Simulation summary

Q: What does optB88-vdW give for the (001) facet of Ir4LaGe6 in I-42m (13.4 Å thick film)?
A: The DOS within ~0.2 eV of E_F is 0.494 states/eV per atom.

Q: What does DFT (r2SCAN) give for neutral V_As in InAs (32-atom supercell) (remark: doubtful)?
A: The net spin magnetic moment per cell is 0.323 Bohr magnetons and the maximum local spin moment is 0.022 Bohr magnetons.

Q: What does PBEsol+DMFT give for In2CrSbO8 in Cmmm?
A: The largest screened d-shell local moment in the paramagnetic phase is 1.124 Bohr magnetons and the largest unscreened (instantaneous) d-shell local moment is 1.864 Bohr magnetons.

Task: estimate the DFT (r2SCAN) result for the (11-20) surface of KTlAu2Te2 in P-3m1 (7.0 Å film).
Answer: electron affinity 3.35 eV